Fe5Ni, thin (010)-oriented layer, about 15 Å thick ({110} on the underlying cubic axes), with Mn for the outermost Fe
functional: hybrid DFT (HSE06)
calculated band gap: 0.00 eV

Y4Sc3InN8 [R3m, #160], point defect V_{N} (q = 0) (site 5 of 8), 48-atom cell, from the pure elements
functional: DFT (r2SCAN)
E_f: 3.80 eV

Mg3ZnSn2O8 [Imm2, #44], point defect V_{O} (q = 0) (next to 1 Mg, 2 Sn and 1 Zn), 28-atom cell, from the pure elements
functional: DFT (PBEsol)
E_f: 4.39 eV

PtPdCu2 [Fm-3m, #225]
functional: DFT (PBEsol)
remark: without LO-TO splitting
highest Γ-point phonon frequency: 222 cm-1

Ta2W4Mo [Cm, #8], point defect Ta_{W} (q = 0) (site 1 of 4), 28-atom cell, from the pure elements
functional: OFR2
remark: doubtful: it includes the strain energy of another functional's geometry
E_f: -0.11 eV

HfZrTiS6, nanosheet
functional: HSEsol
electron affinity χ: 5.38 eV

Ba2ThAg2Se5 [C2/m], La substituting for Ba, 1 in 6
functional: hybrid DFT (HSE06)
calculated largest gap near EF: 1.362 eV
calculated highest occupied to lowest unoccupied eigenvalue gap: 0.000 eV

Sr3Ga2O6 [I4/mmm, #139]
functional: DFT (r2SCAN)
calculated band gap: 1.71 eV

KFeMo2O8 (10-10) [P-3m1, #164], 14.8 Å film
functional: hybrid DFT (HSE06)
electron affinity χ: 4.12 eV

Ti4Nb4Si5Ge3 [Pm, #6], point defect Pb_{Si} (site 3 of 5), 1 in 10
functional: MS-B86bl
DOS within ~0.4 eV of EF: 0.530 states/eV per atom

ScPdP [P31m], Pt substituting for Pd, 1 in 9
functional: rMS-RPBEl
remark: doubtful: the average over energy may be far from the value at the Fermi level itself, and can even change the other way
DOS within ~0.4 eV of EF: 0.227 states/eV per atom

Sr3Fe2SnO9 [P-3m1, #164]
functional: rMS-RPBEl
total magnetic moment per atom: 0.53 μB per atom